Simulation summary

compound & symmetry & functional & remark & absorption threshold for vertical transitions at α = 1 μm⁻¹ [eV] & calculated E$_{onset}$ − E$_g$ [eV] & absorption threshold for vertical transitions at α = 10 μm⁻¹ [eV] & α at 589 nm (direct transitions only) [per μm] & ideal solar cell efficiency for a 0.5 μm thick absorber with direct absorption only [%] \\
\hline
VO(SO$_4$)·3H$_2$O & P2$_1$/c, No. 14 & r2SCAN+U+rVV10 shifted to the HSE06 gap & - & 4.68 & 0.15 & 6.85 & 0.00 & 0.0 \\
bismuth magnesium oxide (Bi$_2$MgO$_4$) & C2/m, No. 12 & r2SCAN shifted to the HSE06 gap & - & 3.81 & 0.58 & 4.56 & 0.00 & 0.2 \\
C9H14O5 & P21 & r2SCAN+rVV10 shifted to the HSE06 gap & - & 5.89 & 0.03 & 7.49 & 0.00 & 0.0 \\
Ba2CaO2I2 & I4/mmm & r2SCAN+rVV10 shifted to the HSE06 gap & - & 5.05 & 0.65 & 5.74 & 0.00 & 0.0 \\
HgScC$_{2}$O$_{6}$ & P$\bar{1}$ & r2SCAN shifted to the HSE06 gap & - & 3.76 & 0.04 & 3.76 & 0.00 & 0.4 \\
Nd(NO$_3$)$_3$·6H$_2$O & P-1, No. 2 & r2SCAN+rVV10 shifted to the HSE06 gap & 4f levels left out & 5.87 & 0.51 & 6.51 & 0.00 & 0.0 \\
SrCrP$_2$O$_7$ & P2$_1$/c, No. 14 & r2SCAN+U shifted to the HSE06 gap & - & 5.68 & 1.13 & 7.51 & 0.00 & 0.0 \\
calcium lead tin chloride (Ca$_2$PbSnCl$_8$) & P2/m, No. 10 & r2SCAN+rVV10 shifted to the HSE06 gap & - & 4.29 & 0.27 & 4.67 & 0.00 & 0.0 \\
Pr$_3$Si$_6$N$_{11}$ & P4bm, No. 100 & r2SCAN shifted to the HSE06 gap & 4f levels left out & 4.40 & 0.33 & 4.69 & 0.00 & 0.0 \\
CsAlF$_4$·2H$_2$O & C2/c, No. 15 & r2SCAN shifted to the HSE06 gap & - & 9.21 & 0.57 & 9.79 & 0.00 & 0.0 \\
RhBr2Cl & Fddd & r2SCAN+rVV10 shifted to the HSE06 gap & - & 2.95 & 0.07 & 3.05 & 0.00 & 5.0 \\
lithium erbium bismuth sulfide (Li$_3$Er$_2$BiS$_6$) & C2/m, No. 12 & r2SCAN shifted to the HSE06 gap & 4f levels left out & 3.88 & 0.59 & 3.97 & 0.00 & 0.2 \\